According to r²SCAN+D3(BJ), a neutral Sc vacancy (4-fold site) in Sc2I3 (space group C2/m) (30-atom cell, Sc-rich) has a formation energy E_f of 2.4 eV.
According to SCAN, a neutral vacant B site in cubic dinickel boride (Ni2B) (space group Fm-3m, no. 225) (B-rich limit, 24-atom supercell) (remark: doubtful: it includes the strain energy of another functional's geometry) has a formation energy E_f of 2.6 eV.
At the PET-OMat-S (machine-learned potential) level, a neutral vacant Ti site in tetragonal Ti2VAu (space group P42/mmc, no. 131) (32-atom supercell, elemental reference states) shows a formation energy E_f of 2.3 eV.
According to HSE06, a neutral vacant Ag site (11-fold site) in trigonal Ni4Ag3In3 (space group P-3m1, no. 164) (30-atom supercell, elemental reference states) (remark: doubtful: it includes the strain energy of another functional's geometry) has a formation energy E_f of 1.1 eV.
According to PBEsol, a neutral interstitial N atom in hexagonal Ti3VC2 (space group P63/mmc, no. 194) (48-atom supercell, elemental reference states) (remark: doubtful: the cells may differ in a second way, such as a distortion that only some of them made, so their differences needn't come from the stated change) has a formation energy E_f of -4.3 eV.
At the HSE06 level, a neutral Co-on-Fe antisite in Mg2FeCo3 (space group R-3m) (24-atom cell, from the pure elements) (remark: doubtful: it includes the strain energy of another functional's geometry) shows a formation energy E_f of -0.3 eV.
At the r2SCAN level, a neutral vacant Hf site (next to 3 C and 3 N) in monoclinic Hf3ZrC2N2 (space group C2/m, no. 12) (32-atom supercell, elemental reference states) shows a formation energy E_f of 4.9 eV.
At the vdW-DF level, a neutral vacant Au site in cubic Ti3AuH3 (space group Pm-3n, no. 223) (28-atom supercell, elemental reference states) (remark: doubtful: it includes the strain energy of another functional's geometry) shows a formation energy E_f of 3.2 eV.
At the r²SCAN-L level, a neutral Y antisite on the Pt site (12-fold site) in tetragonal YPt3P (space group I4mm, no. 107) (25-atom supercell, elemental reference states) (remark: doubtful: it includes the strain energy of another functional's geometry) shows a formation energy E_f of 0.1 eV.
According to MS1, a neutral Nb vacancy (site 1 of 3) in SrNb7O9 (space group P4/mmm) (34-atom cell, from the pure elements) (remark: doubtful: it includes the strain energy of another functional's geometry) has a formation energy E_f of 1.4 eV.
According to PET-MAD-S 1.6 (machine-learned potential), a neutral vacant Ga site (site 2 of 3) in tetragonal Ga6PAs5 (space group P-4m2, no. 115) (24-atom supercell, elemental reference states) has a formation energy E_f of 3.7 eV.
At the vdW-DF-cx level, a neutral Zn antisite on the N site (next to 4 Li, 3 Mg and 1 Zn) in rhombohedral Li2MgZnN2 (space group R3m, no. 160) (24-atom supercell, elemental reference states) (remark: doubtful: it includes the strain energy of another functional's geometry) shows a formation energy E_f of 7.8 eV.